Computed values

Crystal & Symmetry & Case & Theory & Result \\
\hline
ordered Cd₀.₅Hg₀.₅Te & #156 & - & Stillinger-Weber (force field) & lowest optical phonon at the zone centre (negative if imaginary) 45.33 cm⁻¹ \\
SnO₂ & #155 & - & PBE & lowest optical phonon at the zone centre (negative if imaginary) -49.02 cm⁻¹ \\
WS₂ & - & two-dimensional (2D) nanosheet & revPBE & lowest optical phonon at the zone centre (negative if imaginary) 284.0 cm⁻¹ \\
antifluorite K₂Se & #225 & - & PBEsol & lowest optical phonon at the zone centre (negative if imaginary) 120.7 cm⁻¹; mean electronic relative permittivity 3.360; long-wavelength refractive index (mean over directions) 1.833; birefringence (extraordinary less ordinary index) 0.000 \\
LuMn₂AlAs & #107 & - & SevenNet-0 (machine-learned potential) & lowest optical phonon at the zone centre (negative if imaginary) 95.28 cm⁻¹ \\
Al₂O₃ & #160 & - & SevenNet-0 (machine-learned potential) & lowest optical phonon at the zone centre (negative if imaginary) 210.8 cm⁻¹ \\
ordered InTe₀.₅Se₀.₅ & - & two-dimensional (2D) nanosheet, in-plane uniaxial ε = -1%, ⊥ shortest lattice translation & PBEsol & lowest optical phonon at the zone centre (negative if imaginary) 33.36 cm⁻¹ \\
RuAl₂ & #139 & 5 GPa & PET-OMat-S (machine-learned potential) & lowest optical phonon at the zone centre (negative if imaginary) 254.3 cm⁻¹ \\
MgCdZnO₃ & #8 & strained +4.5% in shear between [010] and [001] & SevenNet-l3i5 (machine-learned potential) & lowest optical phonon at the zone centre (negative if imaginary) 87.98 cm⁻¹ \\
TiV₂NbO₈ & #65 & - & MACE-MPA-0 (machine-learned potential) & lowest optical phonon at the zone centre (negative if imaginary) -353.4 cm⁻¹ \\
ordered PbSe₀.₅Te₀.₅ & #99 & +0.5% uniaxial strain parallel to [001] & r2SCAN & lowest optical phonon at the zone centre (negative if imaginary) -40.49 cm⁻¹ \\
AgAlSSe & R3m & +3% biaxial strain in the (0001) plane & PBEsol & lowest optical phonon at the zone centre (negative if imaginary) 46.54 cm⁻¹ \\